Within PBE+D3, a 2D slab of alpha-AuSe (space group C2/m, monoclinic) (2 layers thick) is found to have a work function of 5.0 eV.
Within DFT (PBE), the Si(Cu)⁰ defect in CuZrSiP (space group P4/nmm, tetragonal) (32-atom simulation cell) is found to have a density of states within about 0.4 eV of the Fermi level of 0.302 states/eV per atom.
The (11-20) surface of InGaAlAs3 (space group P3m1) (4.2 Å film) was studied in DFT (PBE), where its electron affinity equals 3.6 eV.
Within MACE-MPA-0 (machine-learned potential), the (100) surface of In2GaSb3 (space group I-4m2) (9.2 Å film) is found to have a surface energy of 0.4 J/m².